First-principles data

crystal; system; method; remark; result
bare NiSi(010) surface, indexed in Pnma with b as the shortest axis; "HfCl4 adsorbed on a full inhibitor layer of (dimethylamino)trimethylsilane (bound by SiMe3(NMe2) → SiC5H14N* + ½ H2; 0.9 per nm²), cell footprint 1.13 nm²"; transition-state theory on rev-vdW-DF2//r2SCAN+rVV10; "not checked against measurements; the slab has a lower form; with estimated vibrations"; "activation energy of non-dissociative desorption at 250 °C (Arrhenius) 1.33 eV; log10(k_des/s⁻¹) for molecular desorption at 150 °C 2.2; log10(k_des/s⁻¹) for molecular desorption at 250 °C 5.2; log10(k_des/s⁻¹) for molecular desorption at 350 °C 7.2"
amorphous SiO2 with 4.1 OH per nm²; 3-hexyne adsorbed, 1.45 nm² cell; transition-state theory on r2SCAN+rVV10; "not checked against measurements; one patch of a glass that a learned potential made; the slab has a lower form"; "activation energy of non-dissociative desorption at 250 °C (Arrhenius) 0.76 eV; lg(A/s⁻¹) for desorption of the undissociated molecule, T = 250 °C 16.4; log10(k_des/s⁻¹) for molecular desorption at 150 °C 7.3; log10(k_des/s⁻¹) for molecular desorption at 250 °C 9.1; log10(k_des/s⁻¹) for molecular desorption at 350 °C 10.2; log10(k_des/s⁻¹) for molecular desorption at 450 °C 11.1"
amorphous Si3N4 with 4.3 NH2 and 4.3 NH per nm²; "Mo(CO)6 adsorbed on a full inhibitor layer of acetylacetone (enol) (bound by Hacac + NH2* → C5H7O2* + NH3; 3.4 per nm²), less one molecule per cell,, 1.16 nm² cell"; transition-state theory on rev-vdW-DF2//r2SCAN+rVV10; "not checked against measurements; one patch of a glass that a learned potential made; the slab has a lower form; with estimated vibrations"; "activation energy of non-dissociative desorption at 250 °C (Arrhenius) 0.43 eV; log10(k_des/s⁻¹) for molecular desorption at 150 °C 11.2; log10(k_des/s⁻¹) for molecular desorption at 250 °C 12.3; log10(k_des/s⁻¹) for molecular desorption at 350 °C 12.9"
unpassivated a-Al₂O₃ slab without adsorbates; RuO4 adsorbed, cell footprint 1.11 nm²; transition-state theory on rev-vdW-DF2//r2SCAN+rVV10; "this method missed its lab check on desorption; one patch of a glass that a learned potential made"; "activation energy of non-dissociative desorption at 250 °C (Arrhenius) 1.21 eV; log10(k_des/s⁻¹) for molecular desorption at 150 °C 3.1; log10(k_des/s⁻¹) for molecular desorption at 250 °C 5.8; log10(k_des/s⁻¹) for molecular desorption at 350 °C 7.7; log10(k_des/s⁻¹) for molecular desorption at 450 °C 9.0"
native oxide of molybdenum, modeled as amorphous MoO₃ with 4.1 OH per nm²; "HfCl4 adsorbed on a full inhibitor layer of butanethiol (bound by BuSH + OH* → C4H9S* + H2O; 4.1 per nm²), less one molecule per cell,, cell footprint 1.46 nm²"; transition-state theory on r2SCAN+rVV10; "not checked against measurements; one patch of a glass that a learned potential made; with estimated vibrations"; "activation energy of non-dissociative desorption at 250 °C (Arrhenius) 1.34 eV; lg(A/s⁻¹) for desorption of the undissociated molecule, T = 250 °C 17.8; log10(k_des/s⁻¹) for molecular desorption at 150 °C 1.8; log10(k_des/s⁻¹) for molecular desorption at 250 °C 4.9; log10(k_des/s⁻¹) for molecular desorption at 350 °C 7.0"
bare molybdenum(110); phenylphosphonic acid adsorbed, cell footprint 1.12 nm²; transition-state theory on rev-vdW-DF2//r2SCAN+rVV10; this method missed its lab check on desorption; "activation energy of non-dissociative desorption at 250 °C (Arrhenius) 3.83 eV; log10(k_des/s⁻¹) for molecular desorption at 150 °C -25.6; log10(k_des/s⁻¹) for molecular desorption at 250 °C -16.8; log10(k_des/s⁻¹) for molecular desorption at 350 °C -10.9; log10(k_des/s⁻¹) for molecular desorption at 450 °C -6.7"
bare Ru(0001); "(cyclopentadienyl)tris(dimethylamido)hafnium adsorbed on a full inhibitor layer of benzaldehyde (bound by benzaldehyde → C7H5O* + ½ H2; 2.5 per nm²), less one molecule per cell,, 1.57 nm² cell"; transition-state theory on optB88-vdW//r2SCAN+rVV10; "not checked against measurements; with estimated vibrations"; "activation energy of non-dissociative desorption at 250 °C (Arrhenius) 1.16 eV; log10(k_des/s⁻¹) for molecular desorption at 150 °C 5.2; log10(k_des/s⁻¹) for molecular desorption at 250 °C 7.9; log10(k_des/s⁻¹) for molecular desorption at 350 °C 9.7"
AlN(0001), with NH2 on three in four of the top Al atoms and NH3 on the rest; butanethiol adsorbed, 1.00 nm² cell; transition-state theory on ωB97M-V//r2SCAN+rVV10; "not checked against measurements; the polar slab has an unscreened field"; "activation energy of non-dissociative desorption at 250 °C (Arrhenius) 0.47 eV; log10(k_des/s⁻¹) for molecular desorption at 150 °C 11.4; log10(k_des/s⁻¹) for molecular desorption at 250 °C 12.5"
OH-terminated wz-CoO(0001), 5.7 bridge-bonded OH per nm², a model for cobalt's native oxide; bis(ethylcyclopentadienyl)ruthenium adsorbed, cell footprint 1.40 nm²; transition-state theory on optB88-vdW//r2SCAN+rVV10; "not checked against measurements; this method nearly closes the oxide's gap"; "activation energy of non-dissociative desorption at 250 °C (Arrhenius) 1.01 eV; log10(k_des/s⁻¹) for molecular desorption at 150 °C 5.4; log10(k_des/s⁻¹) for molecular desorption at 250 °C 7.8; log10(k_des/s⁻¹) for molecular desorption at 350 °C 9.3; log10(k_des/s⁻¹) for molecular desorption at 450 °C 10.4"
hydroxylated (1̄11) surface of monoclinic ZrO₂, with 4.5 bridging OH groups per nm²; "bis(ethylcyclopentadienyl)ruthenium adsorbed on a full inhibitor layer of trimethoxy(propyl)silane (bound by Si(nPr)(OMe)3 + H* → SiC5H13O2* + CH4O; 2.3 per nm²), cell footprint 1.33 nm²"; transition-state theory on optB88-vdW//r2SCAN+rVV10; "not checked against measurements; with estimated vibrations"; "activation energy of non-dissociative desorption at 250 °C (Arrhenius) 0.70 eV; log10(k_des/s⁻¹) for molecular desorption at 150 °C 9.8; log10(k_des/s⁻¹) for molecular desorption at 250 °C 11.5; log10(k_des/s⁻¹) for molecular desorption at 350 °C 12.5"
amorphous HfO₂ film surface with an areal OH density of 6.7/nm²; "bis(cyclopentadienyl)dimethylhafnium adsorbed on a full inhibitor layer of acetylacetone (enol) (bound by Hacac + OH* → C5H7O2* + H2O; 3.3 per nm²), cell footprint 1.19 nm²"; transition-state theory on optB88-vdW//r2SCAN+rVV10; "not checked against measurements; one patch of a glass that a learned potential made; with estimated vibrations"; "activation energy of non-dissociative desorption at 250 °C (Arrhenius) 0.73 eV; log10(k_des/s⁻¹) for molecular desorption at 150 °C 9.0; log10(k_des/s⁻¹) for molecular desorption at 250 °C 10.7; log10(k_des/s⁻¹) for molecular desorption at 350 °C 11.8"
amorphous TiO2 with 4.1 OH per nm²; "H2 adsorbed on a full inhibitor layer of butanethiol (bound by BuSH + OH* → C4H9S* + H2O; 2.7 per nm²), 1.46 nm² cell"; transition-state theory on optB88-vdW//r2SCAN+rVV10; "r2SCAN+rVV10 missed its lab check on layers' densities and losses; one patch of a glass that a learned potential made"; "activation energy of non-dissociative desorption at 250 °C (Arrhenius) 0.06 eV; log10(k_des/s⁻¹) for molecular desorption at 150 °C 12.1; log10(k_des/s⁻¹) for molecular desorption at 250 °C 12.3; log10(k_des/s⁻¹) for molecular desorption at 350 °C 12.3; log10(k_des/s⁻¹) for molecular desorption at 450 °C 12.4"
clean TiN(100); "MoCl5 adsorbed on a full inhibitor layer of ethanol (bound by EtOH → C2H5O* + ½ H2; 6.7 per nm²), less one molecule per cell,, cell footprint 1.78 nm²"; transition-state theory on r2SCAN+rVV10; "not checked against measurements; with estimated vibrations"; "activation energy of non-dissociative desorption at 400 °C (Arrhenius) 3.02 eV; lg(A/s⁻¹) for desorption of the undissociated molecule, T = 400 °C 19.3; log10(k_des/s⁻¹) for molecular desorption at 250 °C -9.8; log10(k_des/s⁻¹) for molecular desorption at 400 °C -3.3; log10(k_des/s⁻¹) for molecular desorption at 550 °C 0.8"
bare tungsten(110); "Mo(C6H6)2 adsorbed on a full inhibitor layer of acetylacetone (enol) (bound by Hacac → C5H7O2* + ½ H2; 2.7 per nm²), cell footprint 1.48 nm²"; transition-state theory on optB88-vdW//r2SCAN+rVV10; "not checked against measurements; a structure isn't fully relaxed; with estimated vibrations"; "activation energy of non-dissociative desorption at 250 °C (Arrhenius) 0.65 eV; log10(k_des/s⁻¹) for molecular desorption at 150 °C 8.7; log10(k_des/s⁻¹) for molecular desorption at 250 °C 10.2; log10(k_des/s⁻¹) for molecular desorption at 350 °C 11.2"
bare copper(111); "HfCl4 adsorbed on a full inhibitor layer of HCOOH (bound by HCOOH → CHO2* + ½ H2; 6.7 per nm²), less one molecule per cell,, cell footprint 1.48 nm²"; transition-state theory on r2SCAN+rVV10; "not checked against measurements; with estimated vibrations"; "activation energy of non-dissociative desorption at 250 °C (Arrhenius) 2.15 eV; lg(A/s⁻¹) for desorption of the undissociated molecule, T = 250 °C 16.8; log10(k_des/s⁻¹) for molecular desorption at 150 °C -8.7; log10(k_des/s⁻¹) for molecular desorption at 250 °C -3.8; log10(k_des/s⁻¹) for molecular desorption at 350 °C -0.5"